DFT results

Calculations on electrons in scandium(III) selenide [C2/m] with r²SCAN + spin-orbit coupling (remark: The undoped crystal's own electrons and holes change the coefficient by 10 μV/K or more up to 10¹⁸ per cm³ at 900 K, and the second set's often at heavier doping and lower temperature too. Those values hang on the gap, and on giving electrons and holes the same relaxation time. r2SCAN usually makes a gap too narrow. HSE06 gives these bands a gap of 1.24 eV) yield a S (600 K, doping 1e+18 cm⁻³) of -608 μV/K, a S (600 K, doping 1e+19 cm⁻³) of -412 μV/K, a S (600 K, doping 1e+20 cm⁻³) of -222 μV/K and a S (600 K, doping 1e+21 cm⁻³) of -68 μV/K.